DFT results

amorphous SiO2 with 4.1 OH per nm², reaction O-H* + Ta(NMe2)5 → O-Ta(NMe2)4* + HNMe2 (Ta(NMe2)5 = pentakis(dimethylamido)tantalum) at a full inhibitor layer of (dimethylamino)trimethylsilane (bound by SiMe3(NMe2) + H* → SiC3H9* + C2H7N; 2.8 per nm²), 1.45 nm² cell, gas at 10 Pa; transition-state theory on optB88-vdW//r2SCAN+rVV10 (remark: not checked against measurements; a higher saddle may lie on the way; one patch of a glass that a learned potential made; the slab has a lower form; with estimated vibrations); log10 of the net turnover frequency in s⁻¹ at 150 °C, neglecting competing reactions: -33.4; log10 of the net turnover frequency in s⁻¹ at 250 °C, neglecting competing reactions: -27.9; log10 of the net turnover frequency in s⁻¹ at 350 °C, neglecting competing reactions: -24.1
amorphous Si3N4 with 4.3 NH2 and 4.3 NH per 100 Å² of surface, reaction [C6H5S]* + MoCl5 → Cl* + [C6H5S]MoCl4 at a full inhibitor layer of benzenethiol (bound by PhSH + NH2* → C6H5S* + NH3; 3.4 per nm²), less one molecule per cell,, 1.16 nm² cell, gas at 10 Pa; transition-state theory on rev-vdW-DF2//r2SCAN+rVV10 (remark: not checked against measurements; from a constrained structure, not a true saddle; its edge-sharing tetrahedra may be unusually reactive; its electronic state is in doubt; one patch of a glass that a learned potential made; the slab has a lower form; with estimated vibrations); log10 of the net turnover frequency in s⁻¹ at 250 °C, neglecting competing reactions: -12.3; log10 of the net turnover frequency in s⁻¹ at 400 °C, neglecting competing reactions: -10.0; log10 of the net turnover frequency in s⁻¹ at 550 °C, neglecting competing reactions: -8.5